We ran optB86b-vdW on r²SCAN geometries on Ag hopping between interstitial positions in tetragonal Si2W (space group I4/mmm, No. 139) (remark: not checked against measurements) and found that its migration barrier (within the (001) plane) is 2.65 eV and its upper bound on the migration barrier (in all three dimensions) is 3.22 eV.
We ran harmonic transition-state theory on rev-vdW-DF2 on the reaction cyclo[C(CHCH3)CHCHCHCHCH]* + O* → cyclo[C(CHCH2)CHCHCHCHCH]* + OH* on Mo(111) (remark: this method missed its lab check on barriers) and found that its log10 of the forward rate constant in s⁻¹ (200 °C, per site at unit coverages) is 6.5, its log10 of the forward rate constant in s⁻¹ (300 °C, per site at unit coverages) is 7.6, its log10 of the forward rate constant in s⁻¹ (400 °C, per site at unit coverages) is 8.4 and its log10 of the backward rate constant in s⁻¹ (300 °C, per site at unit coverages) is 8.8.